Computed values

Compound & Symmetry & Case & Functional & Remark & Density of states within about 0.4 eV of the Fermi level [states/eV per atom] \\
\hline
trigonal HfTi2TaN4 & No. 156 & Nb-for-Ta substitution (site 2 of 2), Nb doping level: 16.7% & HSE06 & doubtful: the cell isn't fully relaxed & 0.278 \\